DFT results

- CuCr<sub>4</sub>RhSe<sub>8</sub> in F-43m, cubic: r2SCAN mean Bader charge (Cu) 0.49 e, mean Bader charge (Cr) 1.23 e, mean Bader charge (Rh) 0.33 e, mean Bader charge (Se) -0.72 e
- α-quartz GeO<sub>2</sub> in P3<sub>1</sub>21, trigonal, Hf<sub>i</sub> diffusion, doubly positive: r2SCAN (remark: only the highest hops were relaxed with spin polarisation) migration barrier (at least along [0 0 1]) 2.10 eV
- NiAs-type FeSb in P63/mmc: r2SCAN with spin–orbit coupling orbital moments (spins along c, Sb) 0.005 μB, orbital moments (spins along [120], Fe) 0.096 μB, orbital moments (spins along [120], Sb) 0.003 μB
- Ba<sub>2</sub>Ag in Pnma, orthorhombic: r2SCAN plasma frequency 1.78 eV, rms Fermi velocity 2.65 ×10⁵ m/s, resistivity times mean free path 44.3 ×10⁻¹⁶ Ω m², lowest plasma frequency 1.65 eV, highest plasma frequency 1.95 eV, resistivity times mean free path along best axis 39.5 ×10⁻¹⁶ Ω m²
- Fr<sub>2</sub>AgAuCl<sub>6</sub> in I4/mmm, tetragonal: r2SCAN+rVV10 field gradient Vzz (Au) -3.96 ×10²¹ V/m², field gradient's asymmetry (Au) 0.00
- BN in F-43m: r2SCAN largest Pockels coefficient 0.12 pm/V, largest n3r 1.15 pm/V, largest n3r over the permittivity along the field 0.17 pm/V
- Fm-3m NbN (100) deposited on Pnma BiF<sub>3</sub> (010): r2SCAN+rVV10 with HSE06 band edges (remark: this method failed a lab check: a barrier's change between two metals on one substrate) electron barrier 0.07 eV
- antiperovskite Dy<sub>3</sub>AlC: HSE06 undoped carriers of each sign (600 K) 1.5e+20 per cm³
- Ge/GaP<sub>0.5625</sub>Sb<sub>0.4375</sub> interface on a (110) GaAs substrate: HSE06 with spin–orbit coupling (remark: this method failed a lab check: barrier for electrons) electron barrier from the first layer into the second 0.292 eV
- Ag<sub>2</sub>MgSnS<sub>4</sub> in P-42m, tetragonal, neutral Sn-site vacancy (VSn), Sn-rich: r2SCAN unrelaxed formation energy 6.11 eV
- Rh<sub>2</sub>Pd<sub>3</sub>Pt<sub>2</sub> in P-1, triclinic: r2SCAN field gradient Vzz (Pt) -1.83 ×10²¹ V/m², field gradient's asymmetry (Pt) 0.54
- F-43m BAs (110) deposited on Cmcm TlI (010): r2SCAN+rVV10 with HSE06 band edges (remark: this method missed its lab check) conduction offset (film less substrate) 0.88 eV